| Crystal | Symmetry | Functional | Magnetic moment [μ_B/atom] |
|---|---|---|---|
| V2O5·3H2O | No. 1 | DFT (r2SCAN) | 0.00 |